[DFT-PBE] hexagonal NiCu [P-6m2, No. 187]: volume = 11.3 Å³/atom